As measured, NiCo2O4 (spinel, Fd-3m) has a saturation moment per atom of 0.214 μB (0 K). DFT-r2SCAN predicts that inverse spinel nickel cobalt oxide (#74) has a largest local moment of 1.51 Bohr magnetons, a magnetic polarization J of 0.00 T and an energy of the lowest non-ferromagnetic order relative to the ferromagnetic state of -12 meV per magnetic atom.
DFT-r2SCAN gives MgTb₂S₄ (#55) an average volume per atom of 21.5 Å³ per atom.
As measured, AlKRb2F6 (Fm-3m) has a density of 3.554 g/cm³ (elpasolite, single crystal, 293 K, X-ray density, single-crystal X-ray diffraction). DFT-r2SCAN gives AlKRb₂F₆ (#225) a ρ of 3.60 g/cm^3, an energy relative to competing phases of -25 meV/atom and a cohesive energy (E_coh) of 4.57 eV/atom.
DFT-r2SCAN gives Ti₂Si₂O₇ (#12) a net spin moment of 0.00 μB per atom.